Calculations on a neutral Ag-on-Ga antisite in Sr2AgGa (space group P4/mmm) (32-atom cell, from the pure elements) with DFT (PBEsol) yield a formation energy E_f of 0.19 eV.
With r2SCAN meta-GGA, we obtain for a neutral Rh-on-Zn antisite defect (Rh(Zn)) in rhombohedral ordered Mg0.5Zn0.5HfRh2 (space group R-3m) (32-atom cell, from the pure elements) a formation energy E_f of 1.55 eV.
Calculations on a neutral Al vacancy (Va(Al)) (site 2 of 2) in dhcp Al (36-atom cell, from the pure elements) with DFT-LDA (remark: doubtful: it includes the strain energy of another functional's geometry) yield a formation energy E_f of 0.79 eV.
With r2SCAN meta-GGA, we obtain for a neutral vacant Sr site (Va(Sr)) (12-fold site) in orthorhombic Sr3Pd4Sb4 (space group Immm) (33-atom cell, from the pure elements) a formation energy E_f of 3.87 eV.
Calculations on a neutral Zn vacancy (next to 4 Se) in CdZn3Se2Te2 (space group Pmm2) (32-atom cell, from the pure elements) with SevenNet-0 (machine-learned potential) yield a formation energy E_f of 2.08 eV.
With r2SCAN meta-GGA, we obtain for a neutral vacant In site (Va(In)) (site 4 of 6) in trigonal In3NP2 (space group P3m1) (36-atom cell, from the pure elements) a formation energy E_f of 3.91 eV.
With r2SCAN meta-GGA, we obtain for a neutral Co-on-Ir antisite defect (Co(Ir)) in rhombohedral Hf4IrCo3 (space group R-3m) (32-atom cell, from the pure elements) a formation energy E_f of 1.42 eV.
With DFT (PBEsol), we obtain for a neutral vacant Fe site (Va(Fe)) in trigonal Ba3RuFe2O9 (space group P-3m1) (30-atom cell, from the pure elements) (remark: doubtful) a formation energy E_f of 2.61 eV.